First-principles data

Compound & Space group & System & Theory & Remark & Result \\
\hline
amorphous SiO2 with 4.1 OH per nm² & - & surface O atom (bonded to H and Si, and to Si of the adsorbate; donating an H bond to O; 0.1 Å below the adsorbate-free surface's top heavy atom) beside intact adsorbed SiF2, coverage 0.69 per nm² & r²SCAN on r²SCAN+rVV10 geometries & one small patch, and a learned potential made the glass; the surface is metastable, as it has a lower form; at best metastable, as a reacted form is lower & Q$_{Bader}$ of O (ground state) -1.55 e; atoms-in-molecules (AIM) charge on O with the core vacancy present and its charge counted -0.93 e \\
SiH$_2$Br$_2$(ads) on Mo(110) & - & - & r²SCAN+rVV10//rev-vdW-DF2 & the same calculation in rev-vdW-DF2 missed its lab check on binding energies; some starts fell apart, so it may be short-lived & adsorption free energy in the harmonic approximation at 200 °C and 10 Pa -1.79 eV; adsorption free energy in the harmonic approximation at 300 °C and 10 Pa -1.53 eV; adsorption free energy in the harmonic approximation at 400 °C and 10 Pa -1.28 eV \\
monoclinic P21/c Hf$_{0.5}$Zr$_{0.5}$O$_2$ doped with 9.38% Ti on the cation sites & - & 0 GPa, Zr$_{15}$Hf$_{14}$Ti$_3$O$_{64}$ quasirandom supercell, single configuration & DFT (PBEsol) & not checked against measurements & ΔE relative to the polar Pca2_1 phase -60.1 meV per formula unit \\
HF-induced splitting of SiH$_2$(OH)-Ge(SiH$_3$)$_3$ (SiGe model cluster) at its Si–Ge bond under aqueous conditions & - & with 3 extra explicit water molecules and 1 M etchant, via an associative route & r²SCAN-D4/SMD//B3LYP-D4 & this method missed its lab check & relative Gibbs energy of the pre-reactive complex (25 °C, separated reactants as zero) 16.5 kJ/mol; G$_{rel}$ of the 1st TS (Si–F formation with 2-fold H transfer, 25 °C, separated reactants as reference) 48.0 kJ/mol; G(first intermediate, adduct) − G(separated reactants) at 25 °C 38.0 kJ/mol; relative free energy of the bond-cleaved second intermediate bearing a new group on its center (25 °C, sum of isolated reactants set to zero) 22.6 kJ/mol; relative Gibbs energy of the third transition state (hydrogen transfer, 25 °C, separated reactants = 0) 19.9 kJ/mol; G$_{rel}$ of the product complex (25 °C, reference: infinitely separated reactants) -65.2 kJ/mol \\
the gas-phase ion-pair formation e⁻ + W(CO)4(PF3) → W(CO)4⁺ + PF3⁻ + e⁻ & - & - & r²SCAN-D4//ωB97X-D3(BJ) & not checked against measurements & thermochemical onset at 0 K 10.36 eV \\
C diffusion in bulk fcc Rh & - & - & r2SCAN meta-GGA & this method missed its lab check & migration barrier of the interstitial C 1.61 eV \\
periclase (MgO) & - & O$_{\mathrm{i}}$, charge +1, spin 1/2, about C2h symmetry, nucleus: O with 6 Mg at 2.09 to 2.17 Å, 2.43 Å from the atom with the most spin, mean of 2 alike & PBEsol on HSE06 geometries & - & ¹⁷O Fermi contact term -5.41 MHz; anisotropic ¹⁷O hyperfine coupling constant b (A∥ = a + 2b) -9.69 MHz; C$_Q$(¹⁷O) -0.27 MHz; site spin magnetisation (Voronoi-cell integration) 0.061 electrons \\
YPd & Cmcm & - & DFT (PBEsol) & not checked against measurements & specific Sharvin conductance, (001) plane 0.748 ×10¹⁵ S/m²; specific Sharvin conductance, (100) plane 0.575 ×10¹⁵ S/m²; specific Sharvin conductance, (010) plane 0.430 ×10¹⁵ S/m²; specific Sharvin conductance, (110) plane 0.582 ×10¹⁵ S/m²; specific Sharvin conductance, (101) plane 0.699 ×10¹⁵ S/m²; specific Sharvin conductance, (011) plane 0.704 ×10¹⁵ S/m² \\
beta-Si$_3$N$_4$ & - & nearest-neighbor B$_{\mathrm{Si}}$–C$_{\mathrm{Si}}$ pair, charge 0, spin 1/2, about C1 symmetry, nucleus: N with 2 Si at 1.72 Å, with the most spin & r²SCAN on HSE06 geometries & - & ¹⁴N nuclear quadrupole coupling constant 4.91 MHz; site spin magnetisation (Voronoi-cell integration) 0.753 electrons \\
rutile-type TiO$_2$ with 1 Al on the Ti sublattice and 1 F on the O sublattice per 8-formula-unit cell & - & IrO$_2$-clamped (110) epitaxial film, most stable arrangement identified, space group Cm, ideal rutile axis convention with a ≤ b & DFT (PBEsol) & not checked against measurements; the cell is polar, so this may be a frozen ferroelectric's response; undoped rutile TiO2 comes out much too soft; includes local shifts around the defects & formal-charge ionic polarization 38.3 μC/cm2 \\
gaseous IrOCl2⁺ & - & singlet, cation of: dichlorooxoiridium & ωB97X-D3(BJ) & - & harmonic wavenumber of normal mode 1 of 6 in order of increasing frequency 139 1/cm; harmonic wavenumber of normal mode 2 of 6 in order of increasing frequency 169 1/cm; harmonic wavenumber of normal mode 3 of 6 in order of increasing frequency 176 1/cm; harmonic wavenumber of normal mode 4 of 6 in order of increasing frequency 469 1/cm; harmonic wavenumber of normal mode 5 of 6 in order of increasing frequency 484 1/cm; harmonic wavenumber of normal mode 6 of 6 in order of increasing frequency 1165 1/cm \\
anti-CdI2-type Ti$_2$O & - & - & r²SCAN+rVV10//rev-vdW-DF2 & not checked against measurements & harmonic formation enthalpy at 298 K relative to solid Ti and gaseous O$_2$ at 1 bar -2.036 eV/atom \\
one adsorbed Ta atom on the bare (100) surface of TiN & - & - & transition-state theory on r²SCAN+rVV10 & this method missed its lab check on barriers; the program warned about an electronic state & rate constant k$_{hop}$(25 °C) per path, easiest direction 13000 s⁻¹; rate constant k$_{hop}$(100 °C) per path, easiest direction 530000 s⁻¹; rate constant k$_{hop}$(250 °C) per path, easiest direction 3.8e+07 s⁻¹; rate constant k$_{hop}$(400 °C) per path, easiest direction 4e+08 s⁻¹ \\
bare a-InGaZnO$_4$ surface & - & C atom (in C5HF6O2; bonded to 3 F and C; one of 2 alike) of reacted hexafluoroacetylacetone (enol) (split into C5HF6O2 (on In and Zn) and H (on O)), coverage 0.86 × 10¹⁴ cm⁻² & PBEsol ΔSCF on r²SCAN+rVV10 geometries & its lab check passed, but had no case like this; one small patch, and a learned potential made the glass; other products may be lower; less sure, as electrons probably drifted into a level that the hole pulls down & BE(C 1s) relative to E$_{vac}$ of the surface prior to adsorption (single-line experimental calibration) 297.80 eV \\
the gas-phase dissociative ionization e⁻ + TaO(OH) → Ta(OH) + O⁺ + 2 e⁻ & - & - & r²SCAN-D4//ωB97X-D3(BJ) & not checked against measurements & thermochemical onset at 0 K 22.22 eV \\
the second transition state in the aqueous cleavage of the Ge-N bond of Ge(OH)3-NHGe(OH)3 (a cluster model of the oxidised surface of a nitride of Ge) by HF2⁻ & - & 3 further explicit waters, etchant at 1 mol/L, associative path; at this point: H transfer & B3LYP-D4/C-PCM & - & internuclear distance of the scissile Ge–N bond to the leaving group 1.905 angstrom; imaginary frequency magnitude 814 1/cm \\